Compound & Functional & Remark & E − E(P-1, form 1) [meV per atom] \\
\hline
CaC2-type strontium dicarbide & r²SCAN & doubtful: it includes the strain energy of another functional's geometry & -0.600 \\